r2SCAN meta-GGA predicts that Co2Ni2GeSi3 (space group Pm) has a D(E) averaged from about 0.2 eV below to about 0.2 eV above EF of 0.328 states/eV per atom. MACE-MPA-0+D3(BJ) (machine-learned potential) gives ordered W0.5Mo0.5S2 (space group R3m) (biaxially strained by +2.4% in the (0001) plane, cell otherwise fixed) a strain-induced change in total energy of 20.45 meV per atom and a mean in-plane stress σ∥ (positive = tensile) of 7.282 GPa. optB88-vdW gives Al2NCl (space group P3m1) (in the Ga2NCl lattice) (remark: doubtful) a D(E) averaged from about 0.4 eV below to about 0.4 eV above EF of 0.103 states/eV per atom. GGA-PBE predicts that Cs2PbSnI6 (space group P4/m) has an effective mass of electrons of 0.13 m₀. PET-OMAD-S+D3(BJ) (machine-learned potential) gives TaAs2 (space group C2/m) (-0.8% equibiaxial strain in (010)) a volume of 16.9 Å³/atom. PET-MAD-S 1.6 (machine-learned potential) gives MgZn5O6 (space group P3m1) (uniaxially strained by +2% along [1-100]) a volume of 11.9 Å³/atom. vdW-DF predicts that PdCuIr4 (space group P4/mmm) (remark: doubtful: it includes the strain energy of another functional's geometry) has a formation energy per atom of 0.76 eV/atom. HSE06@PBE gives MgZnSn2O6 (space group R3) (under 6 GPa) a theoretical bandgap energy of 4.03 eV. WC predicts that Cd2SSe (space group C2/m) (+0.75% biaxial strain in the (100) plane) has a volume of 21.1 Å³/atom. GGA-PBE predicts that PbSi3C3Sn (space group Cm) has a volume of 16.2 Å³/atom. PBEsol0 predicts that KCu2NbSe4 (space group Ama2) (-2.4% biaxial strain in the (001) plane) has a theoretical bandgap energy of 2.94 eV. DFT-LDA predicts that ordered VS1.5Se0.5 (space group P-6m2) (P-6m2-type order, 20% pairs of dissimilar atoms) has a net spin moment of 0.16 Bohr magnetons per atom.